Computed values

We ran LAK on r²SCAN geometries on a Ga atom (neighbours O at 1.81, 1.84, 1.85 and 1.87 Å; nearest metal Ga at 2.76 Å; 4.87 Å from the defect) at an O vacancy (charge +1; the missing O was bonded to 2 Ga; nearest metals Ga at 1.9 Å, Ga at 2.9 Å, Ga at 3.1 Å, Ga at 3.4 Å and Ga at 3.5 Å) in amorphous Ga2O3 (remark: not checked against measurements; a learned potential made the glass; the isotropic part lacks core polarization; this form is never the stable one in HSE06) and found that its isotropic component of the ⁶⁹Ga hyperfine coupling tensor is 17.3 MHz, its smallest-magnitude principal value of the ⁶⁹Ga hyperfine tensor is 15.9 MHz, its principal ⁶⁹Ga HFCC (middle in magnitude) is 16.6 MHz and its ⁶⁹Ga hyperfine principal value (largest in magnitude) is 19.6 MHz. When a Ga atom (neighbours O at 1.87, 1.88, 1.97 and 2.00 Å; nearest metal Ga at 2.94 Å; 4.05 Å from the defect) with the most spin in its sphere at an O vacancy holding one H (charge 0; as H on metal; the missing O was bonded to 1 In, 2 Ga and 1 Zn; nearest metals Ga at 1.8 Å, Zn at 2.1 Å, In at 2.3 Å, Ga at 2.5 Å and Ga at 3.5 Å) in amorphous In-Ga-Zn-O (In:Ga:Zn = 1:4:1) is calculated with LAK on r²SCAN geometries (remark: not checked against measurements; a learned potential made the glass; it may ionize in a larger cell; the isotropic part lacks core polarization; this form is never the stable one in HSE06), the isotropic component of the ⁶⁹Ga hyperfine coupling tensor is 2580 MHz, the smallest-magnitude principal value of the ⁶⁹Ga hyperfine tensor is 2519 MHz, the principal ⁶⁹Ga HFCC (middle in magnitude) is 2523 MHz and the ⁶⁹Ga hyperfine principal value (largest in magnitude) is 2698 MHz.